At the r2SCAN on HSE06 geometries level, Ag on Si's site in 4H-SiC (space group P63mc) (4H polytype, charge -1, spin 1, on the hexagonal site of Si, about C3v symmetry, nucleus: C with 4 Si at 1.87 to 1.89 Å, 2.91 Å from the atom with the most spin, mean of 6 alike) (remark: in a test radical the isotropic part was over 25% off the all-electron value) shows a ¹³C Fermi contact term a of 8.79 MHz and a ¹³C anisotropic hyperfine parameter b (A∥ = a + 2b) of 2.33 MHz.
According to PBEsol on HSE06 geometries, Pd on a lattice site in cubic diamond (C) (charge +1, spin 1/2, about C3v symmetry, nucleus: C with 4 C at 1.52 to 1.55 Å, 2.25 Å from the atom with the most spin, mean of 3 alike) has a ¹³C Fermi contact term a of 35.2 MHz, a ¹³C anisotropic hyperfine parameter b (A∥ = a + 2b) of 4.10 MHz and a net unpaired spin inside the atomic Voronoi polyhedron of 0.035 electrons.